We ran DFT-r2SCAN on CaGeMg4Sn2 (P4/mmm, No. 123) and found that its V/N is 24.8 Å³ per atom.